Computed values

DFT-LDA predicts that zinc-blende BeS (F-43m) (-3% biaxial strain in the (001) plane) has a theoretical direct gap E_g,dir of 5.326 eV.
PET-MAD-S 1.6 (machine-learned potential) gives ordered Cs0.5Na2.5Bi (P3m1) an enthalpy of formation of -0.5 eV atom⁻¹.
HSE06 hybrid DFT predicts that Zr2N (I41/amd) ((001) biaxial strain, ε_∥ = +4.5%, ε_⊥ = 0) has a softest optical mode frequency at q = 0 (negative if unstable) of 154.4 cm^-1.
DFT-LDA predicts that Y2Ir2In (Immm) has an enthalpy of formation of -0.8 eV atom⁻¹.
HSE06 hybrid DFT predicts that ScGaAlN3 (Imm2) (at 2.5 GPa) has a theoretical direct gap E_g,dir of 3.380 eV.
DFT-LDA predicts that MgCuInTe3 (Cm) has a CBM effective mass of 0.06 mₑ.
AM05 gives PbBi2TiO6 (R3) a theoretical band-gap energy of 2.3 eV.
GGA-PBEsol gives NaLiBe2As2 (P-3m1) a softest optical mode frequency at q = 0 (negative if unstable) of 74.72 cm^-1, an average high-frequency dielectric constant of 9.647 and a n_∞ (orientational average) of 3.106.
GGA-PBEsol gives V3N2 (R-3c) (on the lattice of Nb3N2) a N(E) within ~0.2 eV of E_F of 0.955 states/eV per atom.
GGA-PBEsol predicts that SrPdZn2In (Imm2) has an enthalpy of formation of -0.4 eV atom⁻¹.
DD-PBE0+SOC predicts that BaPbLu4O8 (Amm2) (under biaxial strain of +1.5% in the (001) plane) has a theoretical direct gap E_g,dir of 4.455 eV.
r2SCAN meta-GGA predicts that Y3GaInN5 (Imm2) (remark: without LO-TO splitting) has a highest phonon wavenumber at q = 0 (without LO–TO splitting) of 624 cm^-1.
HSE06 hybrid DFT gives V5Cu (Cmmm) a bulk modulus of 193 GPa.
HISS predicts that RbCd2BO3Cl2 (R32) has a Θ_D (elastic) of 199.5 K.
MACE-MPA-0 (machine-learned potential) gives TbRu2B2 (I4/mmm) a softest optical mode frequency at q = 0 (negative if unstable) of 77.41 cm^-1.
LDA+U gives Gd3ScO (Pm-3m) (remark: not the ground state) a N(E) within ~0.2 eV of E_F of 0.846 states/eV per atom, a spin polarization P close to the Fermi level of -17.26 % and a largest atomic spin magnetic moment of 6.980 μB.
rVV10 gives ordered Sn2Se2.5S0.5 (P2/m) a V/N of 27 Å³ per atom.
SevenNet-l3i5 (machine-learned potential) predicts that ordered Cd0.5Zn0.5S (Pmn21) has an enthalpy of formation of -0.7 eV atom⁻¹.
WC gives IrGe2 (P6/mmm) (remark: doubtful) an average Fermi velocity of 5.250 10⁵ m/s.
SevenNet-0 (machine-learned potential) gives PbCdSnS3 (P3m1) (remark: without LO-TO splitting) a highest phonon wavenumber at q = 0 (without LO–TO splitting) of 246 cm^-1.
PET-OMat-S (machine-learned potential) predicts that CrMn2Ni (P4/mmm) (under uniaxial strain of +1.5% in the [100] direction) (remark: without LO-TO splitting) has a highest phonon wavenumber at q = 0 (without LO–TO splitting) of 259 cm^-1.
rVV10 predicts that TePI (P3m1) has a second-order elastic constant C13 of 16.19 GPa, a second-order elastic constant C33 of 36.93 GPa, a second-order elastic constant C44 of 13.87 GPa and a ν (Hill average) of 0.259.
MACE-MPA-0 (machine-learned potential) predicts that MgTiZn2 (Fm-3m) has a Hill-averaged shear modulus G_H of 56.82 GPa, an E_VRH of 136.8 GPa, a second-order elastic constant C11 of 119.9 GPa, a second-order elastic constant C12 of 55.49 GPa, a second-order elastic constant C44 of 83.11 GPa and a ν (Hill average) of 0.204.
HLE16 predicts that ScC3O6H3 (R3m) has an average high-frequency dielectric constant of 3.405, a n_∞ (orientational average) of 1.845 and a birefringence (n_e − n_o) of -0.082.
WC predicts that Ti3B4 (Immm) has a N(E) within ~0.2 eV of E_F of 0.352 states/eV per atom.
GGA-PBEsol predicts that NiAl5 (C2/m) has a V/N of 15 Å³ per atom.
BLYP+D3(BJ)-ATM predicts that BeZn3Te4 (P-43m) (under biaxial strain of -1.5% in the (001) plane) has a low-frequency dielectric constant of 11.
DFT-LDA predicts that BiSbS2F2 (Pmn21) has a harmonic average of the effective mass of holes over crystal directions of 0.622 mₑ.
PBEsol+DMFT gives HfMnPt2 (I4/mmm) a largest long-lived d-shell local moment in the paramagnetic state of 3.607 μB and a largest instantaneous d-shell magnetic moment of 3.743 μB.
HSE06 hybrid DFT predicts that Sr2CdSe2F2 (P-4m2) has a theoretical direct gap E_g,dir of 2.947 eV.
HSE06 hybrid DFT predicts that Sn4Ge7Si (P3m1) ((0001) biaxial strain, ε_∥ = -3%, ε_⊥ = 0) has a theoretical band-gap energy of 0.0 eV.
HSEsol gives VCr2 (Fd-3m) (remark: without LO-TO splitting) a highest phonon wavenumber at q = 0 (without LO–TO splitting) of 489 cm^-1.